Simulation summary

Crystal  Space group  Case  Theory  Mean distance to the closest neighbouring atom [Å]  ⟨d⟩ from the Y site to its 8 NNs [Å]
YTi₂TaO₈ (yttrium titanium tantalum oxide)  I4̄m2  same cell size and shape as LaTi₂TaO₈  DFT (r2SCAN)  1.890  2.408